We ran LDA on AlN (wurtzite), Ca content 16.7% and Zr content 16.7% of cation sites ((0001) film, equibiaxial strain -1%, one SQS realization, cell contents Al₃₂Ca₈Zr₈N₄₈) (remark: not checked against measurements) and found that its static relative permittivity εr normal to c at constant strain is 10.64 and its static k value along c at fixed strain is 13.26. We ran CCSD(T)//PBE0-D3(BJ) on the gas-phase reaction CH2CHOH → C2H2 + H2O (remark: not checked against measurements) and found that its enthalpy change for the reaction at 298 K is 111.3 kJ mol⁻¹. We ran HISS on the molecular N₂ interstitial defect in low-density a-InGaZnO₄ (5.53 g/cc) (relative to N₂ gas with EF at the conduction band minimum, for a void-adjacent site whose q = 0 configuration is molecular N₂ with neither N metal-bound) (remark: a learned potential made the glass; not checked against measurements; without dispersion; one site in one model; includes a lasting rearrangement of the glass) and found that its formation energy of the defect in the 0 charge state is 0.57 eV. When a peroxide defect formed by hole self-trapping (charge state +2) in amorphous In-Ga-Zn-O (In:Ga:Zn = 3:1:1) (within a few Å of a VBM O site (initial bond lengths: O–Zn 1.88 and 1.97 Å, O–In 2.09 Å), EF = E_CBM, vs. pristine film) is calculated with HISS (remark: a learned potential made the glass; not checked against measurements, and a related check on crystals missed; one site in one model), the formation energy of the defect in the +2 charge state is 4.32 eV. When 1T-SnS₂ monolayer, free-standing, with adjacent upper-face and lower-face S vacancies at minimum separation and one Al atom is calculated with HSE06+rVV10 on r2SCAN+rVV10 geometries (remark: not checked against measurements; a trap on the path costs more to leave), the permeation barrier across the sheet, referenced to the landing site is 1.47 eV. When nickel monophosphide (NiP) (No. 61) (r2SCAN-optimized geometry with lattice parameters a < c < b) is calculated with PBEsol + Boltzmann transport with a constant relaxation time (remark: the same calculation in r2SCAN missed its lab check on Hall coefficients for a constant mean free path; the mean Hall coefficient's sign depends on the scattering that is assumed), the low-field Hall coefficient R0 for H ∥ a at T = 295 K is 4.15 ×10⁻¹⁰ m³/C, the ordinary Hall coefficient for B ∥ b and ωcτ ≪ 1 at 295 K (RH < 0 for electrons) is -0.115 ×10⁻¹⁰ m³/C, the ordinary Hall coefficient R0 in the low-field limit (T = 295 K, H ∥ c, negative for electrons) is -8.71 ×10⁻¹⁰ m³/C and the orientationally averaged weak-field ordinary Hall coefficient at 295 K is -1.56 ×10⁻¹⁰ m³/C. We ran r2SCAN+rVV10 on rescaled rev-vdW-DF2 geometries on the Zn_Ru defect 2.2 Å beneath the CsCl-type RuSi(110) surface with mixed Ru/Si termination (remark: the same calculation in rev-vdW-DF2 missed its lab check on pure metals) and found that its substitution energy E_sub (Zn on the Ru site, elemental solid reference states) is 2.34 eV and its segregation energy relative to the equivalent site 4.2 Å below the surface (negative if this site is favored) is -0.76 eV. When the reaction Al(hfac)* → Al* + hfac* on Ru(0001) (hfac: hexafluoroacetylacetonate) is calculated with harmonic transition-state theory on optB88-vdW//rev-vdW-DF2 (remark: the same calculation in rev-vdW-DF2 missed its lab check on barriers), the log10 of the forward rate constant in s⁻¹ at 200 °C is -1.8, the log10 of the forward rate constant in s⁻¹ at 300 °C is 0.9, the log10 of the forward rate constant in s⁻¹ at 400 °C is 2.8 and the log₁₀(k_−1/s⁻¹), reverse step, per site with θ = 1 for each reacting adsorbate, T = 300 °C is 10.3. We ran ωB97M-V//ωB97X-D3(BJ) on the gas-phase dissociation MoO2Cl(OMe)⁺ → MoO2(OMe) + Cl⁺ (remark: not checked against measurements) and found that its dissociation energy at 0 K is 6.44 eV. We ran HSE06 on r2SCAN geometries on an O atom (bonded to 4 In at 2.08 to 2.29 Å) in am-In₂O₃ (undefected host, quenched structure no. 4) (remark: such values missed their lab check; a learned potential made the glass) and found that its ¹⁷O quadrupole coupling constant (C_Q) is -3.00 MHz. When the gas-phase ion-pair formation e⁻ + SbH2(tBu) → SbH(tBu)⁺ (rearranged) + H⁻ + e⁻ is calculated with B2GP-PLYP-D3(BJ)//ωB97X-D3(BJ) (remark: not checked against measurements), the thermodynamic threshold (T = 0 K) is 9.75 eV. When the loss of F⁻ from SiF₃Cl on gas-phase electron attachment to leave neutral SiF₂Cl is calculated with ωB97M-V//ωB97X-D3(BJ) (remark: not checked against measurements), the thermodynamic threshold (T = 0 K) is 3.57 eV.